First-principles data

compound & space group & system & theory & calculated bandgap [eV] & experiment \\
\hline
trigonal ordered GaP0.75As0.25 & No. 156 & (11-20) in-plane biaxial strain of +1% & HSE06 & 1.79 & GaP0.75As0.25 (alloy, F-43m): band gap 2.12 eV (300 K, indirect, single-crystal epitaxial film, optical measurement) \\